DFT results

Within r2SCAN, a (411)-oriented Zr₄TaAl₃ surface (space group #140) is found to have a γ_surf of 1.95 J m⁻².
Within r2SCAN, a (110)-oriented LiAu₇Al₂ surface (space group #139) is found to have a γ_surf of 0.89 J m⁻².
Within r2SCAN, a (0001)-oriented BaHf(BO₃)₂ surface (space group #167) is found to have a γ_surf of 0.73 J m⁻².
a (311̄)-oriented PtIn surface (space group #12) was studied in r2SCAN, where its γ_surf equals 1.15 J m⁻².
a (011̄2)-oriented Mg₃Rh₃Ge surface (space group #166) was studied in r2SCAN, where its γ_surf equals 1.62 J m⁻².
Within r2SCAN+rVV10, a (100)-oriented cubic cadmium sulfide surface (space group #216) is found to have a γ_surf of 0.74 J m⁻².
a (101̄0)-oriented Fe₃Ir surface (space group #187) was studied in r2SCAN, where its γ_surf equals 1.98 J m⁻².
a (321)-oriented A15 Mo₃Ge surface (space group #223) was studied in r2SCAN, where its γ_surf equals 2.66 J m⁻².